Computed values

Compound & Symmetry & Case & Method & Remark & Result \\
\hline
one B atom on free-standing monolayer h-BN with a six-atom hole (one ring) whose 6 rim atoms each carry one H & - & - & HSE06-D3(BJ) on r²SCAN+rVV10 geometries & r2SCAN+rVV10 missed the one such barrier measured; bonds of the sheet break open; a trap on the path costs more to leave; changing places with one of the sheet's atoms may be far easier; partly strain, at r2SCAN+rVV10's lattice constant & barrier height for translocation through the sheet starting from where it lands 1.10 eV \\
monoclinic ZrO2 & P21/c & Pt on Zr's site, net spin 1 μB at charge -3 and 0 μB at charge -4, in a metastable form at charge -3 & r2SCAN & it has rearranged away from the named sites; one charge is never the lowest (negative U); such energies were too low in their lab check & Franck-Condon photoionization energy for electron release from charge -4 2.48 eV \\